First-principles data

Q: What does r2SCAN+rVV10 give for Ba6Se3SBr2 in No. 12?
A: The mean net atomic charge of Ba from Bader analysis is 1.33 e, the mean net atomic charge of Se from Bader analysis is -1.52 e, the mean net atomic charge of S from Bader analysis is -1.57 e and the mean net atomic charge of Br from Bader analysis is -0.92 e.

Q: What does DFT-r2SCAN give for the Ni-Pd-Cu-Ga compound NiPdCuGa in No. 119?
A: The Pd quadrupolar coupling magnitude is 75.0 MHz, the highest nuclear quadrupole resonance frequency of palladium is 22.5 MHz, the electric field gradient (EFG) Vzz at copper nuclei is -2.02 ×10²¹ V/m², the EFG asymmetry (Cu) is 0.00, the Cu quadrupolar coupling magnitude is 10.7 MHz and the highest nuclear quadrupole resonance frequency of copper is 5.37 MHz.

Q: What does DFT-r2SCAN give for the V-Pd-Pt compound V2PdPt in No. 123?
A: The interband ε2 at 0.5 eV is 61, the interband ε2 at 0.75 eV is 42, the interband ε2 at 1 eV is 42, the interband ε2 at 1.25 eV is 42, the interband ε2 at 1.5 eV is 35 and the interband ε2 at 2 eV is 32.

Q: What does DFT-r2SCAN give for hafnium silver nitride (Hf4AgN2) in No. 63?
A: The electric field gradient (EFG) Vzz at silver nuclei is 9.46 ×10²¹ V/m², the EFG asymmetry (Ag) is 0.56, the electric field gradient (EFG) Vzz at nitrogen nuclei is 0.44 ×10²¹ V/m², the EFG asymmetry (N) is 0.96, the N quadrupolar coupling magnitude is 0.216 MHz and the highest nuclear quadrupole resonance frequency of nitrogen is 0.214 MHz.